Calculations on Mo7Al5N14 (space group Cmcm) with r2SCAN yield a net magnetic moment μ of 0.00 Bohr magnetons per atom.
With r2SCAN+rVV10, against HSE06's band edges, we obtain for interstitial H in AlSe (space group P63/mmc) (remark: relaxed again to a c axis 9% shorter than its try's) a donor CTL below the CB minimum of 0.68 eV, an acceptor ionization energy of 1.13 eV, a deepest defect level measured from the nearest band edge of 0.68 eV and a formation energy of H_i⁺ at the VBM of 0.13 eV.
With r2SCAN, we obtain for Ru2Ti15Ca15O48 (space group P1) a theoretical energy band gap of 0.38 eV.
With r2SCAN, we obtain for a neutral N vacancy in MgZr3N (space group Pm-3m) (N-rich) an energy of formation of 4.61 eV.
Calculations on Li2Sr4O10 (space group P2_1/c) with HSE06 yield a theoretical smallest direct band-gap energy Eg,dir of 5.23 eV and a theoretical band gap including spin-orbit coupling of 5.19 eV.
With r2SCAN, we obtain for MgSe (space group Cmmm) a volumetric mass density of 3.92 g/cm3 and an E_compound − E_competing phases of 57 meV/atom. Measurements on MgSe (phase not stated) find a density of 4.21 g/cm³.
Calculations on HgCdSi2As4 (space group P2221) with a fit to the RPA's screening (on r2SCAN's bands) yield an inverse screening length μ of 1.20 Å⁻¹.
Calculations on HfMoB2C (space group P-6m2) (rich: C) with r2SCAN yield a surface energy of the easiest face's energetically favored termination at the upper limit of the C chemical potential of 2.47 J/m2 and a work function Φ for the most stable facet and termination at the C-rich limit of 5.12 eV.